transition-state theory on rev-vdW-DF2//r²SCAN+rVV10 (no better than guessing on published processes) run on MoO3 (amorphous, OH: 4.1 nm⁻², Mo native oxide model) vs SiO2 (amorphous, OH: 4.1 nm⁻²), initial uptake of MoO2Br2 with no inhibitor, at 10 Pa precursor (remark: this method missed its lab check on sticking probabilities; first steps on ideal surfaces, not a film's selectivity; one patch of a glass that a learned potential made; the limits are for a further step that takes 1 s or no time; the slab has a lower form; this approach missed its lab check on selectivity; uptake on oxidised Mo is rough) finished: lower limit of log10 of the uptake rate on oxidized Mo over that on SiO2 at 250 °C = -4.0, lower limit of log10 of the uptake rate on oxidized Mo over that on SiO2 at 400 °C = -3.1, lower limit of log10 of the uptake rate on oxidized Mo over that on SiO2 at 550 °C = -2.4, upper end of the estimated range of log10 of the oxidized Mo to SiO2 uptake rate ratio at 250 °C = 3.5, upper end of the estimated range of log10 of the oxidized Mo to SiO2 uptake rate ratio at 400 °C = 2.8, upper end of the estimated range of log10 of the oxidized Mo to SiO2 uptake rate ratio at 550 °C = 2.3